Simulation summary

formula; system; method; remark; result
Si-N cleavage reaction in the SiN_x wet etch by aqueous H3PO4 (model cluster Si(NH2)3-NH2); 6 additional explicit water molecules, 1 M etchant, associative mechanism; PBE0-D3(BJ)/SMD//B3LYP-D4; this method missed its lab check; "Gibbs free energy of association of the separated reactants into the reactant complex at 25 °C -27.8 kJ/mol; relative Gibbs energy of TS1 (Si-O bond forming and H transfer, 25 °C, separated reactants taken as zero) -1.7 kJ/mol; ΔG(separated reactants → intermediate adduct) at 25 °C -89.0 kJ/mol; ΔG of TS2 vs. separated reactants (Si–N cleavage, 25 °C) -42.2 kJ/mol; relative Gibbs energy of the post-reaction complex (25 °C, separated reactants as zero) -106.0 kJ/mol"
Si(NHSiH3)3-NH2 + HO2⁻ (O-O intact) in aqueous solution, Si-N bond cleavage (silicon nitride cluster model); 3 additional explicit water molecules, 1 M etchant, associative mechanism; r2SCAN-D4/SMD//B3LYP-D4; this method missed its lab check; "Gibbs free energy of association of the separated reactants into the reactant complex at 25 °C 9.5 kJ/mol; activation free energy from the separated reactants to the first transition state (Si–O bond formation) at 25 °C 36.0 kJ/mol; relative free energy ΔG of the adduct IM1 at 25 °C (separated reactants taken as zero) 18.1 kJ/mol; relative Gibbs energy of TS2 (hydrogen transfer, 25 °C, separated reactants as zero) 30.5 kJ/mol; relative Gibbs energy of the post-reaction complex (25 °C, separated reactants as zero) -33.3 kJ/mol"
water-induced Zn–S bond scission in aqueous Zn(OH)(H2O)2-SH (a molecular model of ZnS); neat H₂O, hydrolytic route, 3 added explicit H₂O; ωB97M-V/C-PCM//B3LYP-D4; "this method missed its lab check; includes the metal's uptake of water; the metal may hold too few waters"; "Gibbs free energy of association of the separated reactants into the reactant complex at 25 °C -20.8 kJ/mol; free-energy barrier from the separated reactants for Zn–O bond formation and Zn–S bond cleavage at 25 °C 42.1 kJ/mol; relative Gibbs energy of the post-reaction complex (25 °C, separated reactants as zero) 35.8 kJ/mol"
H2F3⁻-induced rupture of the Si–O linkage of Si(OH)F2-OH in aqueous medium; 3 additional explicit water molecules, 1 M etchant, associative mechanism; ωB97M-V/SMD//B3LYP-D4; this method missed its lab check; "Gibbs free energy of association of the separated reactants into the reactant complex at 25 °C 6.5 kJ/mol; relative Gibbs energy of TS1 (Si-F bond forming and H transfer, 25 °C, separated reactants taken as zero) 27.5 kJ/mol; relative free energy ΔG of the adduct IM1 at 25 °C (separated reactants taken as zero) -9.2 kJ/mol; relative Gibbs energy of TS2 (hydrogen transfer, 25 °C, separated reactants as zero) 9.2 kJ/mol; ΔG(IM2) relative to isolated reactants (adduct, T = 25 °C) -2.0 kJ/mol; relative Gibbs energy of TS3 (Si-O scission, 25 °C, separated reactants = 0) 17.8 kJ/mol"
aqueous-phase Si–O bond-breaking reaction between H3PO4 and Si(OH)3-OH; 6 additional explicit water molecules, 1 M etchant, associative mechanism; r2SCAN-D4/SMD//B3LYP-D4; this method missed its lab check; "Gibbs free energy of association of the separated reactants into the reactant complex at 25 °C 13.3 kJ/mol; activation free energy from the separated reactants to the first transition state (Si–O bond formation) at 25 °C 58.9 kJ/mol; relative free energy ΔG of the adduct IM1 at 25 °C (separated reactants taken as zero) 49.1 kJ/mol; relative Gibbs energy of TS2 (hydrogen transfer, 25 °C, separated reactants as zero) 53.6 kJ/mol; ΔG(IM2) relative to isolated reactants (adduct, T = 25 °C) 50.0 kJ/mol; relative Gibbs energy of TS3 (Si-O scission, 25 °C, separated reactants = 0) 58.3 kJ/mol"
water-induced V–O bond scission in aqueous VO(OH)2-OVO(OH)2 (a molecular model of V2O5); neat H₂O, hydrolytic route, 3 added explicit H₂O; ωB97M-V/SMD//B3LYP-D4; "this method missed its lab check; includes the metal's uptake of water; the metal may hold too few waters; forms with a further bridge, which can be much lower, were left out"; "Gibbs free energy of association of the separated reactants into the reactant complex at 25 °C 18.1 kJ/mol; free energy change from the separate reactants to the V-O bond-breaking transition state at 25 °C 44.9 kJ/mol"
wet-etch step in which aqueous OH⁻ with N(CH3)4⁺ cleaves the Ge-Ge bond of GeH(GeH3)2-GeH3 (cluster model of Ge); direct mechanism with no adduct intermediate, 3 additional explicit waters, preformed etchant complex at 1 mol/L; r2SCAN-D4/SMD//B3LYP-D4; this method missed its lab check; "Gibbs free energy of association of the separated reactants into the reactant complex at 25 °C 30.2 kJ/mol; Gibbs energy with respect to the infinitely separated reactants of the intermediate with the bond cleaved and a new group attached to the centre at 25 °C 82.8 kJ/mol; relative Gibbs energy of TS2 (hydrogen transfer, 25 °C, separated reactants as zero) 92.7 kJ/mol; relative Gibbs energy of the post-reaction complex (25 °C, separated reactants as zero) 43.1 kJ/mol"
the aqueous cleavage of the Hf-O bond of Hf(OH)F2-OHf(OH)3 (a cluster model of HfO2) by HCl; 3 further explicit waters, etchant at 1 mol/L, its parts already together, a path on which the metal first binds the new group; ωB97M-V/SMD//B3LYP-D4; "this method missed its lab check; includes the metal's uptake of water; the metal may hold too few waters; forms with a further bridge, which can be much lower, were left out"; "Gibbs free energy of association of the separated reactants into the reactant complex at 25 °C -126.4 kJ/mol; activation free energy from the separated reactants to the first transition state (Hf–Cl bond formation) at 25 °C -110.4 kJ/mol; Gibbs free energy of the intermediate (bond intact, new non-water ligand on the metal) relative to the separated reactants at 25 °C -163.4 kJ/mol; ΔG of TS2 vs. separated reactants (Hf–O cleavage, 25 °C) -95.6 kJ/mol; relative Gibbs energy of the post-reaction complex (25 °C, separated reactants as zero) -112.7 kJ/mol"
the aqueous cleavage of the Si-H bond of SiF3-H by F⁻ with NH4⁺; 3 further explicit waters, etchant at 1 mol/L, its parts already together, associative path; LC-ωPBE-D3(BJ)/SMD//B3LYP-D4; this method missed its lab check; "Gibbs free energy of association of the separated reactants into the reactant complex at 25 °C 31.7 kJ/mol; relative free energy ΔG of the adduct IM1 at 25 °C (separated reactants taken as zero) -26.4 kJ/mol; Gibbs free energy of TS2 (Si–O bond formation) relative to the separated reactants at 25 °C -8.1 kJ/mol; ΔG(IM2) relative to isolated reactants (adduct, T = 25 °C) -13.1 kJ/mol; Gibbs energy of the third transition state relative to the separated reactants (Si-H breaks and 3 H transfers, 25 °C) 35.4 kJ/mol; relative Gibbs energy of the post-reaction complex (25 °C, separated reactants as zero) -112.0 kJ/mol"
aqueous-phase Si–Cl bond scission in Si(OH)3-Cl by water (aided by HF); 3 additional explicit water molecules, 1 M etchant, direct pathway without adduct formation; LC-ωPBE-D3(BJ)/SMD//B3LYP-D4; this method missed its lab check; Gibbs free energy of association of the separated reactants into the reactant complex at 25 °C 23.0 kJ/mol
NH2O⁻ attack on SiH3-H in water leading to Si–H cleavage; 3 additional explicit water molecules, 1 M etchant, associative mechanism; ωB97M-V/C-PCM//B3LYP-D4; this method missed its lab check; "Gibbs free energy of association of the separated reactants into the reactant complex at 25 °C 27.4 kJ/mol; relative Gibbs energy of TS1 (Si-O bond forming and H transfer, 25 °C, separated reactants taken as zero) 36.1 kJ/mol; ΔG(separated reactants → intermediate adduct) at 25 °C 2.1 kJ/mol; free energy of the second transition state (Si–H bond breaking and hydrogen transfer) with respect to the isolated reactants at 25 °C 62.4 kJ/mol; relative Gibbs energy of the post-reaction complex (25 °C, separated reactants as zero) -72.5 kJ/mol"
NH3-mediated Si–Ge bond hydrolysis in Si(GeH3)2(OH)–GeH3 (SiGe cluster model) in water; 3 additional explicit water molecules, 1 M etchant, direct pathway without adduct formation; PBE0-D3(BJ)/SMD//B3LYP-D4; this method missed its lab check; "Gibbs free energy of association of the separated reactants into the reactant complex at 25 °C 7.6 kJ/mol; ΔG_TS1 vs. isolated reactants (Si-O forms, Si-Ge breaks, H transfer, 25 °C) 53.3 kJ/mol; Gibbs energy with respect to the infinitely separated reactants of the intermediate with the bond cleaved and a new group attached to the centre at 25 °C 19.6 kJ/mol; relative Gibbs energy of TS2 (hydrogen transfer, 25 °C, separated reactants as zero) 28.4 kJ/mol; relative Gibbs energy of the post-reaction complex (25 °C, separated reactants as zero) -50.6 kJ/mol"
aqueous-phase Si-C oxidation of SiF3-CH2SiH3 (cluster model of either SiC or SiCO) by HO2⁻; with 3 extra water molecules treated explicitly, 1 mol L⁻¹ etchant, oxidation via a multistep mechanism; ωB97M-V/C-PCM//B3LYP-D4; this method missed its lab check; "Gibbs free energy of association of the separated reactants into the reactant complex at 25 °C 24.5 kJ/mol; relative free energy ΔG of the adduct IM1 at 25 °C (separated reactants taken as zero) -40.0 kJ/mol; Gibbs free energy of TS2 (Si–O bond formation) relative to the separated reactants at 25 °C -18.8 kJ/mol; ΔG(IM2) relative to isolated reactants (adduct, T = 25 °C) -18.2 kJ/mol; relative Gibbs energy of the post-reaction complex (25 °C, separated reactants as zero) -374.6 kJ/mol"
aqueous cleavage of the Si-O bond of Si(OH)2-O in the ring Si(OH)2O(SiH2O) (a cluster model of strained SiO2) by H3PO4 with H3O⁺; 1 M pre-complexed etchant, +3 explicit H2O, associative route; r2SCAN-D4/SMD//B3LYP-D4; this method missed its lab check; "Gibbs free energy of association of the separated reactants into the reactant complex at 25 °C 22.9 kJ/mol; activation free energy from the separated reactants to the first transition state (Si–O bond formation) at 25 °C 31.0 kJ/mol; ΔG(separated reactants → intermediate adduct) at 25 °C 4.9 kJ/mol; ΔG(TS2, Si–O cleavage + H transfer) vs. separated reactants at 25 °C 2.5 kJ/mol; relative Gibbs energy of the post-reaction complex (25 °C, separated reactants as zero) -74.0 kJ/mol"
aqueous cleavage of the Si-C bond of SiF3-CH=CH2 (a cluster model of a low-k film, as made or after a plasma) by F⁻; 3 additional explicit water molecules, 1 M etchant, associative mechanism; DLPNO-CCSD(T)/CBS//B3LYP-D4 plus ωB97M-V/SMD solvation; this method missed its lab check; "Gibbs free energy of association of the separated reactants into the reactant complex at 25 °C 34.2 kJ/mol; relative free energy ΔG of the adduct IM1 at 25 °C (separated reactants taken as zero) -14.0 kJ/mol; Gibbs free energy of TS2 (Si–O bond formation) relative to the separated reactants at 25 °C 11.6 kJ/mol; ΔG(IM2) relative to isolated reactants (adduct, T = 25 °C) 11.5 kJ/mol; G_rel(TS3) referenced to separated reactants, Si-C bond cleavage plus H transfer, 25 °C 108.8 kJ/mol; relative Gibbs energy of the post-reaction complex (25 °C, separated reactants as zero) -110.8 kJ/mol"
bond-breaking attack by aqueous F⁻, with NH4⁺ present, on the Si–C bond of the low-k SiOCH model cluster Si(OH)2F–CH3; 1 M pre-complexed etchant, +3 explicit H2O, associative route; ωB97M-V/C-PCM//B3LYP-D4; this method missed its lab check; "Gibbs free energy of association of the separated reactants into the reactant complex at 25 °C 8.5 kJ/mol; activation free energy from the separated reactants to the first transition state (Si–F bond formation) at 25 °C 33.4 kJ/mol; ΔG(separated reactants → intermediate adduct) at 25 °C 15.7 kJ/mol; G(TS2) − ΣG(isolated reactants) for Si–C bond breaking with H transfer at 25 °C 165.4 kJ/mol; relative Gibbs energy of the post-reaction complex (25 °C, separated reactants as zero) -93.1 kJ/mol"
aqueous-phase hydrolysis of the Ti-O linkage by H3O⁺ in the Ti(OH)3-OTi(OH)3 cluster representing TiO2; microsolvated by 6 additional H2O, c(etchant) = 1 mol/L, bond hydrolysis; LC-ωPBE-D3(BJ)/SMD//B3LYP-D4; "this method missed its lab check; includes the metal's uptake of water; the metal may hold too few waters; forms with a further bridge, which can be much lower, were left out"; "Gibbs free energy of association of the separated reactants into the reactant complex at 25 °C -33.1 kJ/mol; free energy change from the separate reactants to the Ti-O bond-breaking transition state at 25 °C 10.3 kJ/mol; relative Gibbs energy of the post-reaction complex (25 °C, separated reactants as zero) 5.3 kJ/mol"
reaction of neutral HF with SiF3-CH2F in water that breaks the Si-C bond (cluster model of an as-made or post-plasma low-k film); 3 additional explicit water molecules, 1 M etchant, associative mechanism; ωB97M-V/SMD//B3LYP-D4; this method missed its lab check; "Gibbs free energy of association of the separated reactants into the reactant complex at 25 °C 24.1 kJ/mol; Gibbs energy of the first transition state relative to the separated reactants (Si-F forms, Si-O forms and H transfer, 25 °C) 57.8 kJ/mol; ΔG(separated reactants → intermediate adduct) at 25 °C 18.8 kJ/mol; G(TS2) − ΣG(isolated reactants) for Si–C bond breaking with H transfer at 25 °C 118.6 kJ/mol; relative Gibbs energy of the post-reaction complex (25 °C, separated reactants as zero) -106.9 kJ/mol"
aqueous-phase scission of the germanium–silicon bond in Ge(OH)F2-SiH3 (a molecular model for SiGe) by the OH⁻ ion; 3 additional explicit water molecules, 1 M etchant, associative mechanism; LC-ωPBE-D3(BJ)/SMD//B3LYP-D4; this method missed its lab check; "Gibbs free energy of association of the separated reactants into the reactant complex at 25 °C -3.7 kJ/mol; relative Gibbs energy of TS1 (Ge-O bond forming and H transfer, 25 °C, separated reactants taken as zero) 16.7 kJ/mol; ΔG(separated reactants → intermediate adduct) at 25 °C -48.6 kJ/mol; ΔG(TS2, Ge–Si cleavage + H transfer) vs. separated reactants at 25 °C 110.4 kJ/mol; relative Gibbs energy of the post-reaction complex (25 °C, separated reactants as zero) -77.1 kJ/mol"
aqueous cleavage of the Al-O bond of [AlF2(H2O)3-OH2]⁺ by water; water exchange in pure water, 3 additional explicit water molecules; r2SCAN-D4/SMD//B3LYP-D4; this method missed its lab check; Gibbs free energy of association of the separated reactants into the reactant complex at 25 °C -19.5 kJ/mol
aqueous cleavage of the Si-Si bond of Si(OH)3-SiH2PH2 (a cluster model of phosphorus-doped silicon) by F⁻; 3 additional explicit water molecules, 1 M etchant, associative mechanism; PBE0-D3(BJ)/SMD//B3LYP-D4; this method missed its lab check; "Gibbs free energy of association of the separated reactants into the reactant complex at 25 °C 8.4 kJ/mol; activation free energy from the separated reactants to the first transition state (Si–F bond formation) at 25 °C 44.0 kJ/mol; ΔG(separated reactants → intermediate adduct) at 25 °C 34.5 kJ/mol; free-energy change at 25 °C on going from the separated reactants to the second transition state (in which Si–Si breaks and H is transferred) 49.0 kJ/mol; relative Gibbs energy of the post-reaction complex (25 °C, separated reactants as zero) -65.6 kJ/mol"
aqueous-phase rupture of the Si–H bond of SiH3-H by the OH⁻ anion, with the N(CH3)4⁺ cation; 1 M pre-complexed etchant, +3 explicit H2O, associative route; ωB97M-V/SMD//B3LYP-D4; this method missed its lab check; "Gibbs free energy of association of the separated reactants into the reactant complex at 25 °C 20.9 kJ/mol; activation free energy from the separated reactants to the first transition state (Si–O bond formation) at 25 °C 44.2 kJ/mol; relative free energy ΔG of the adduct IM1 at 25 °C (separated reactants taken as zero) 33.2 kJ/mol; Gibbs free energy of the second intermediate (bond cleaved, new group on the central atom) relative to the separated reactants at 25 °C 35.1 kJ/mol; relative Gibbs energy of the post-reaction complex (25 °C, separated reactants as zero) -63.6 kJ/mol"
water-induced Si–O bond scission in aqueous SiH2(GeH3)-OH (a molecular model of SiGe); neat H₂O, associative path, 3 added explicit H₂O; PBE0-D3(BJ)/SMD//B3LYP-D4; this method missed its lab check; "Gibbs free energy of association of the separated reactants into the reactant complex at 25 °C 10.0 kJ/mol; ΔG(separated reactants → intermediate adduct) at 25 °C 87.0 kJ/mol; relative Gibbs energy of the post-reaction complex (25 °C, separated reactants as zero) 8.9 kJ/mol"
the aqueous oxidation of the Ge-Si bond of GeH2(SiH3)-SiH3 (a cluster model of SiGe) by H2O2; 6 further explicit waters, etchant at 1 mol/L, multistep oxidation; ωB97M-V/SMD//B3LYP-D4; this method missed its lab check; "Gibbs free energy of association of the separated reactants into the reactant complex at 25 °C 27.2 kJ/mol; activation free energy from the separated reactants to the first transition state (Si–O bond formation) at 25 °C 96.7 kJ/mol; G(INT1) − G(separated reactants) at 25 °C with the bond intact 90.8 kJ/mol; ΔG of TS2 vs. separated reactants (Ge–Si cleavage, 25 °C) 124.8 kJ/mol; G_IM2 − ΣG(isolated reactants) at 25 °C (bond-cleaved intermediate with the vacated site unoccupied) 99.0 kJ/mol; Gibbs energy of the third transition state relative to the separated reactants (Ge-O forms, O-O breaks and H transfer, 25 °C) 124.8 kJ/mol"